Si(111), with one OH on each top Si atom, reaction O-H* + MoO2Cl2 → O-MoO2Cl* + HCl (first ligand exchange), 1.15 nm² cell by r2SCAN+rVV10 → TS distance between the H and Cl atoms that become bonded 1.45 Å, TS distance between the Mo and O atoms that become bonded 1.97 Å, R(O-H) in the transition-state geometry, bond broken 1.36 Å, R(Mo-Cl) in the transition-state geometry, bond broken 2.64 Å, lower bound on the imaginary mode frequency at the first-order saddle point 712 cm^-1
methylated a-SiO2 (SiOCH model) with 2.8 Si-CH3 and 1.4 OH per nm², reaction O-H* + SiH3Cl → O-SiH3* + HCl, 1.45 nm² supercell by r2SCAN+rVV10 (remark: one patch of a glass that a learned potential made; the slab may have a lower form) → H–Cl separation at the saddle point for the bond that forms 2.16 Å, Si–O separation at the saddle point for the bond that forms 1.94 Å, O–H separation at the saddle point for the bond that breaks 0.98 Å, Si–Cl separation at the saddle point for the bond that breaks 2.28 Å, minimum possible magnitude of the transition state's imaginary frequency 161 cm^-1, ZPE correction to the transition-state energy, relative to the separated reactants 0.05 eV
GaAs(110), with one OH on each top Ga and one H on each top As, reaction O-H* + HfCl4 → O-HfCl3* + HCl (first ligand exchange), 1.35 nm² cell by r2SCAN+rVV10 → TS distance between the H and Cl atoms that become bonded 1.43 Å, TS distance between the Hf and O atoms that become bonded 1.98 Å, R(O-H) in the transition-state geometry, bond broken 1.40 Å, R(Hf-Cl) in the transition-state geometry, bond broken 3.42 Å, lower bound on the imaginary mode frequency at the first-order saddle point 176 cm^-1